With DFT (PBEsol), we obtain for B occupying a Si site at the coincidence-site-lattice Σ5 (310)[001] symmetric tilt boundary in fluorite CoSi2 (solute coverage of one atom per 0.89 nm²) (remark: not checked against measurements) a solute binding energy at the most stable site relative to a substitutional site in bulk CoSi2, negative if bound of -1.69 eV.